Computed values

formula, symmetry, case, theory, magnetic moment per atom [μB per atom]
ruthenium silicide Ru3Si, "Fm-3m, no. 225", -, GGA-PBEsol, 0.39
HfVO4, P21, spins ferromagnetic, DFT-LDA, 0.17
orthorhombic lanthanum chromite, -, antiferromagnetic order between adjacent (010) planes, HSE, 0.00
SrFeCO2, "P4/mmm, no. 123", "ε_[001] = -0.75%, uniaxial", GGA-PBE, 0.34
lutetium iron boride Lu4Fe3B6, "C2/m, no. 12", -, GGA-PBE, 0.00
intermetallic PtNi5, "P2/m, no. 10", "ε_[010] = +2.25%, uniaxial", optB88-vdW, 0.59
europium rhenium aluminum carbide EuRe2AlC, "Cmcm, no. 63", -, PBE+U, 1.39
manganese nickel chloride MnNiCl4, "Cmmm, no. 65", shear strain of +2.25% between the [001] and [010] directions, GGA-PBE, 0.50
intermetallic AgCo3, "Pmmm, no. 47", -, DFT-LDA, 1.28
Fe4RhCo3, P4/mmm, -3.6% biaxial strain in the (001) plane, DFT-LDA, 2.06
manganese nickel fluoride MnNiF4, "P4/nbm, no. 125", -, optB86b-vdW, 0.50
β-NiMn, -, shear strain of +3% between the [001] and [110] directions, DFT-LDA, 2.05
cubic calcium ferrate(IV), -, -, r²SCAN, 0.73
copper thallium fluoride CuTlF4, "R-3m, no. 166", -, r²SCAN, 0.08
intermetallic Gd2Au2GaBi, "P-6m2, no. 187", -, GGA-PBEsol, 2.41
tantalum niobium vanadium nitride TaNb4VN6, "P4/mmm, no. 123", 10 GPa, GGA-PBEsol, 0.05
intermetallic Nb2MnCo3, "P6_3/mmc, no. 194", -, WC, 0.22
scandium manganese gallium germanide ScMn6GaGe5, "P-6m2, no. 187", -, GGA-PBE, 0.86
intermetallic Mn2AuZn, "P4/mmm, no. 123", -, GGA-PBEsol, 0.00
Tb2BiO2, I4/mmm, -3% biaxial strain in the (100) plane, GGA-PBE, 2.38
Ag2Cu2TeO6, "C2/m, no. 12", -, PBEsol+U, 0.00
lutetium bismuth iron oxide LuBi2FeO6, "R-3, no. 148", 20 GPa, GGA-PBEsol, 0.10
titanium rhenium telluride TiReTe4, "P-6m2, no. 187", -, DFT-LDA, 0.00
CrPS4, C2/m, -2.25% biaxial strain in the (001) plane, r²SCAN, 0.50